According to ωB97M-V/SMD//B3LYP-D4, the 1st TS for W-O cleavage with HF2⁻(aq) as the etching species and the WO2(OH)-OWO2OH cluster standing in for WO3 (2 further explicit waters, etchant at 1 mol/L, a path on which the metal first binds the new group; at this point: W-F forms) has a W-O Wiberg bond order (bond to the leaving group) of 0.97, an IAO net charge q(W) of the central atom of 2.12 e, a charge of the departing O atom in the intrinsic atomic orbital basis of -0.82 e and a Wiberg index of the developing W···F bond of 0.05.